Q: What does r2SCAN give for trigonal Cs3CaCd2F9 [P-3m1]?
A: The splitting of the top two valence bands is 0.00 eV.

Task: estimate the r²SCAN+U result for monoclinic Zn2NpO2(PO4)2 [C2/m].
Answer: formation energy -2.5 eV per atom

Task: estimate the r²SCAN+rVV10 result for BaLaNiS3 [Cmcm].
Answer: mean net atomic charge of Ba from Bader analysis 1.47 e, mean net atomic charge of La from Bader analysis 1.85 e, mean net atomic charge of Ni from Bader analysis 0.43 e and mean net atomic charge of S from Bader analysis -1.25 e

Q: What does r²SCAN+rVV10 shifted to the HSE06 gap give for Cs3GeTe3 [C2/c]?
A: The n∞ is 2.32, the high-frequency relative permittivity is 5.39, the index of refraction at 589 nm is 2.81, the double refraction at long wavelengths is 0.089, the birefringence at a wavelength of 589 nm is 0.485 and the direct absorption onset at α = 1 μm⁻¹ is 1.94 eV.